In the lab, H2MoO4 (phase not stated) shows a density of 3.112 g/cm³.
Q: What does r²SCAN+D4 give for MoO$_{3}$·H$_{2}$O (P2$_{1}$, no. 4)?
A: The density ρ is 3.71 g/cc and the formation energy ΔE$_{cp}$ relative to the most competing phases is 7 meV per atom.

When CuI (marshite, F-43m) is measured, the density is 5.67 g/cm³.
Q: What does optB86b-vdW give for tetragonal cuprous iodide?
A: The density ρ is 6.04 g/cc and the formation energy ΔE$_{cp}$ relative to the most competing phases is 31 meV per atom.

Q: What does anisotropic Eliashberg theory in r²SCAN give for calcium monohydride (CaH) (P4/nmm, no. 129)?
A: The anisotropic Eliashberg T$_{c}$ (r2SCAN) is 0.0 K.

Q: What does PBEsol give for Nb3Re (P4/mmm)?
A: The average volume per atom is 16.6 Å³ per atom.